Computed values

Formula, Space group, Case, Functional, Remark, Result
ZrS₃, P2₁/m, neutral vacancy on the S sublattice (V_S), r²SCAN+rVV10, -, total magnetic moment difference (cell with one vacancy minus perfect cell) 0.00 Bohr magnetons
HfNbB3, Cmcm, (101) surface, DFT-r2SCAN, -, WF 4.01 eV
antiperovskite Y₃AlC (210), -, -, r²SCAN+rVV10, -, WF 3.07 eV
C40 TaGe₂ (112̄1), -, -, RPBE, -, O adsorption energy (RPBE) -1.033 eV
stannite Cu₂ZnSiTe₄, I4̄2m, interstitial Al atom (Alᵢ), "r²SCAN+rVV10, against HSE06's band edges", -, deepest defect level measured from the nearest band edge 0.14 eV
Eu2H5, I41/amd, -, DFT-r2SCAN, -, calculated density 6.33 g/cm3; E_hull (compound itself excluded from the hull) -4 meV atom⁻¹; cohesive energy 2.91 eV per atom; electronic density of states at the Fermi level N(E_F) 0.84 per eV per atom
In₃PS₃ (112̄3), P3m1, -, r²SCAN+rVV10, perhaps lowered by a distortion, γ_surf 0.66 J m-2
Ag2ZnSiO4, Pc, -, DFT-HSE06, -, theoretical smallest direct gap 2.36 eV; theoretical E_g^SOC 2.19 eV
Cu₂NiO₂, C2/c, -, DFT-r2SCAN, -, largest atomic magnetic moment 1.47 Bohr magnetons; magnetization 0.00 T; energy by which FM order is favored over the best competing order -3 meV per magnetic atom
Fe₃GaSi₂, P3̄m1, -, DFT-PBEsol, -, calculated density 7.65 g/cm3; E_hull (compound itself excluded from the hull) 38 meV atom⁻¹; electronic density of states at the Fermi level N(E_F) 0.55 per eV per atom
Ca2Nb2O7, Fd-3m, "ion: Cu, by: interstitial, directions: 1", "r²SCAN (on a learned potential's structures, which DFT didn't relax again where its forces were small, with any size correction from that potential's own relaxations)", -, interstitial Cu migration barrier along the lowest-energy path 1.64 eV
TlTbTe₄, P4/nbm, -, DFT-HSE06, 4f levels left out, theoretical energy gap 0.54 eV
HfPd₇P₂ (116), I4/mmm, -, DFT-r2SCAN, -, γ_surf 1.29 J m-2
LaAuTe2, Pbcm, -, DFT-r2SCAN, -, average volume per atom 29.9 Å³ per atom
Cu11Mn13O32, R32, -, r²SCAN+U, -, calculated density 5.56 g/cm3; E_hull (compound itself excluded from the hull) 15 meV atom⁻¹
LiHf4N5, I4/m, -, r²SCAN+rVV10, -, B_0 250 GPa
FeCo₆Ge₃, P2₁/m, -, DFT-r2SCAN, -, largest atomic magnetic moment 3.14 Bohr magnetons; magnetization 1.16 T; magnitude of the spin polarization at the Fermi level 12 %; energy by which FM order is favored over the best competing order 41 meV per magnetic atom
Zr₂Zn, I4/mmm, -, r²SCAN+rVV10, -, B_0 105 GPa
Sr₂La₂O₅, Cmce, interstitial Al atom (Alᵢ), "the study of a defect (r²SCAN, against HSE06's band edges)", -, "E_f(defect) at E_F = (E_V + E_C)/2 for the most favorable chemical potentials 0.33 eV; formation energy of the interstitial with the Fermi level at midgap, referenced to the pure element -0.14 eV"
Bi5Ir2O12, C2/m, (11-2) surface, DFT-r2SCAN, perhaps lowered by a distortion, γ_surf 0.41 J m-2
SrZn₂N₂, P3̄m1, -, "HSE06 with spin-orbit coupling where it matters, at 300 K", -, valence-band DOS effective mass m_d* from HSE06 1.30 m0
CsAsSe3, P21, (001) surface, DFT-r2SCAN, -, r2SCAN-calculated adsorption energy E_ads for H₂O -0.54 eV
La₂₄ScGa₇O₄₈, Cm, -, r²SCANh, -, theoretical energy gap 5.28 eV
CdIn2GeN4, I-42m, -, QSGW, -, theoretical energy gap 1.79 eV
CaLaGa₃O₇, Cmm2, -, DFT-HSE06, -, average volume per atom 13.9 Å³ per atom
CsCl-type ScIr (111), -, -, DFT-r2SCAN, -, WF 3.79 eV
Zn₅Te₄Se, P3m1, -, r²SCAN+rVV10, -, calculated density 5.62 g/cm3; E_hull (compound itself excluded from the hull) 23 meV atom⁻¹; cohesive energy 2.66 eV per atom
RbNdZnSe3, Cmcm, (130) surface, DFT-r2SCAN, -, γ_surf 0.32 J m-2
Ca2AgMn2V3O12, I41/acd, -, r²SCAN+U, -, calculated density 4.30 g/cm3; E_hull (compound itself excluded from the hull) 0 meV atom⁻¹
RbSnS₄, P2₁/c, -, r²SCAN+rVV10, -, average volume per atom 27.9 Å³ per atom
Ti₂Pd₂Pt, Cmcm, -, r²SCAN+rVV10, -, shear modulus of elasticity 44 GPa; Young's modulus of elasticity 123 GPa
Pd₂Pt₃ (105), I4/mmm, slab: large, DFT-r2SCAN, -, E_ads(H) from r2SCAN -0.63 eV; E_ads(S) from r2SCAN -2.019 eV; r2SCAN adsorption energy of H relative to that of S 1.39 eV